{"formula": "trigonal SrCuGaN2", "sg": "P3m1, No. 156", "xc": "r2SCAN", "mass per unit volume [g cm⁻³]": 6.19, "E_hull (compound itself excluded from the hull) [meV per atom]": 331, "cohesive energy E_c [eV per atom]": 3.88, "DOS(E_F) [per eV per atom]": 0.16}
{"formula": "rock-salt lanthanum monoselenide", "sg": "Fm-3m, No. 225", "xc": "derived from ABINIT (r2SCAN) and from the RPA on formation and cohesion (on r2SCAN's orbitals)", "formation energy difference (RPA − DFT) [eV per atom]": 0.13}
{"formula": "cubic Co3Sn3As4", "sg": "Fm-3m, No. 225", "xc": "r2SCAN+rVV10", "magnetic moment [Bohr magnetons per atom]": 0.00}
{"formula": "rhombohedral AlMo7O12", "sg": "R-3, No. 148", "xc": "r2SCAN+U", "magnetic moment [Bohr magnetons per atom]": 0.00}
{"formula": "trigonal Mn3InGaAs4", "sg": "P3m1, No. 156", "xc": "r2SCAN+rVV10", "mass per unit volume [g cm⁻³]": 5.47, "E_hull (compound itself excluded from the hull) [meV per atom]": 175, "cohesive energy E_c [eV per atom]": 3.38, "DOS(E_F) [per eV per atom]": 0.18}
{"formula": "Ge2IrO6", "sg": "P21/c", "xc": "r2SCAN", "mass per unit volume [g cm⁻³]": 8.17, "E_hull (compound itself excluded from the hull) [meV per atom]": 21, "cohesive energy E_c [eV per atom]": 5.05}
{"formula": "triclinic NiCu2GeP4", "sg": "P1, No. 1", "xc": "PET-MAD, harmonic, on a structure that the potential relaxed and DFT didn't", "lowest Γ-point optical phonon frequency from a machine-learned potential (negative if imaginary) [1/cm]": 22, "maximum phonon frequency at Γ from a machine-learned interatomic potential (no NAC) [1/cm]": 469, "phonon ω_min over cell-doubling q (ML potential, < 0 if imaginary) [1/cm]": 11, "MLIP minimum phonon frequency ω_min (negative if imaginary, otherwise 0) [1/cm]": 0, "highest phonon frequency from a machine-learned interatomic potential [1/cm]": 472, "first moment of the normalised phonon DOS from a machine-learned potential [1/cm]": 233}
{"formula": "orthorhombic Ba2ZnBi2", "sg": "Pmmn, No. 59", "case": "spin polarization neglected", "xc": "r2SCAN", "heat of formation [eV per atom]": -0.92}
{"formula": "Mg2SnPBr3", "sg": "P21/m", "xc": "r2SCAN+rVV10", "heat of formation [eV per atom]": -1.12}
{"formula": "triclinic Be2Al6O11", "sg": "P-1, No. 2", "xc": "r2SCAN", "bulk modulus [GPa]": 228}
{"formula": "tetragonal TcMn4Os5", "sg": "P4/mmm, No. 123", "xc": "r2SCAN", "heat of formation [eV per atom]": -0.03}
{"formula": "monoclinic ZrSnGe2", "sg": "P2_1/c, No. 14", "xc": "r2SCAN", "atomic volume [Å³ per atom]": 21.0}
{"formula": "tetragonal ZrZnBi2", "sg": "P4/nmm, No. 129", "xc": "r2SCAN+rVV10", "magnetic moment [Bohr magnetons per atom]": 0.00}
{"formula": "Ba2CuCoN2", "sg": "Pbcm", "xc": "r2SCAN", "mass per unit volume [g cm⁻³]": 5.68, "E_hull (compound itself excluded from the hull) [meV per atom]": -2, "cohesive energy E_c [eV per atom]": 4.24}
{"formula": "monoclinic UReO6", "sg": "P2_1/c, No. 14", "xc": "r2SCAN+rVV10", "atomic volume [Å³ per atom]": 14.7}
{"formula": "NiIrTaTe2", "sg": "Pnma", "xc": "r2SCAN+rVV10", "G-modulus [GPa]": 32, "Young's modulus (Y) [GPa]": 81}
{"formula": "trigonal AgCdTeI", "sg": "P3m1, No. 156", "xc": "r2SCAN+rVV10", "bulk modulus [GPa]": 36}
{"formula": "trigonal Zr3Mn2Rh8Ga4Sn", "sg": "P3m1, No. 156", "xc": "r2SCAN", "mass per unit volume [g cm⁻³]": 9.61, "E_hull (compound itself excluded from the hull) [meV per atom]": 60, "cohesive energy E_c [eV per atom]": 5.28, "DOS(E_F) [per eV per atom]": 0.56}
{"formula": "monoclinic MoPNSe3", "sg": "C2/m, No. 12", "xc": "PET-MAD, harmonic, on a structure that the potential relaxed and DFT didn't", "lowest Γ-point optical phonon frequency from a machine-learned potential (negative if imaginary) [1/cm]": 3, "maximum phonon frequency at Γ from a machine-learned interatomic potential (no NAC) [1/cm]": 1507, "phonon ω_min over cell-doubling q (ML potential, < 0 if imaginary) [1/cm]": 2, "MLIP minimum phonon frequency ω_min (negative if imaginary, otherwise 0) [1/cm]": 0, "highest phonon frequency from a machine-learned interatomic potential [1/cm]": 1507, "first moment of the normalised phonon DOS from a machine-learned potential [1/cm]": 296}
{"formula": "trigonal ZnGaSe2", "sg": "P-3m1, No. 164", "xc": "r2SCAN+rVV10", "calculated band gap [eV]": 0.29}
{"formula": "CaY5Co6C6", "sg": "P-4m2", "xc": "r2SCAN", "magnetic moment [Bohr magnetons per atom]": 0.00}
{"formula": "monoclinic W3Se5S5", "sg": "P2_1, No. 4", "xc": "HSE06", "calculated direct band gap [eV]": 1.61}
{"formula": "monoclinic Mg3Be7H20", "sg": "P2_1, No. 4", "xc": "r2SCANh", "remark": "the crystal is unstable", "energy cost of H2 loss [eV per molecule]": 0.25}
{"formula": "Co3Al2B2", "sg": "Cmmm", "xc": "r2SCAN", "atomic volume [Å³ per atom]": 9.7}
{"formula": "SiTeI2", "sg": "Pna21", "xc": "r2SCAN", "mass per unit volume [g cm⁻³]": 3.96, "E_hull (compound itself excluded from the hull) [meV per atom]": 5, "cohesive energy E_c [eV per atom]": 2.67}
{"formula": "Mn3FeB16", "sg": "P2/m", "xc": "the RPA on the volume (on r2SCAN's orbitals)", "RPA equilibrium volume [Å³ per atom]": 7.27}
{"formula": "hexagonal YCo", "sg": "P6_3/mmc, No. 194", "xc": "r2SCAN", "E(lowest non-altermagnetic order) − E(lowest altermagnetic order) [meV per magnetic atom]": -275.1}
{"formula": "trigonal titanium dioxide", "sg": "P3_121, No. 152", "xc": "r2SCAN", "G-modulus [GPa]": 11, "Young's modulus (Y) [GPa]": 21, "observed": "TiO2 (rutile, P42/mnm): shear modulus = 112.4 GPa (298 K, isotropic average); TiO2 (tetragonal): Young's modulus = 283 GPa"}
{"formula": "Ta3NiH4", "sg": "R3c", "xc": "r2SCAN", "atomic volume [Å³ per atom]": 9.5}
{"formula": "monoclinic YMnFeO4", "sg": "P2/m, No. 10", "xc": "r2SCAN", "atomic volume [Å³ per atom]": 12.7}
{"formula": "CaMg3S4", "sg": "I-42m", "xc": "r2SCAN", "atomic volume [Å³ per atom]": 24.6}
{"formula": "monoclinic Na2Sn2Se3", "sg": "Cc, No. 9", "xc": "rev-vdW-DF2", "magnetic moment [Bohr magnetons per atom]": 0.00}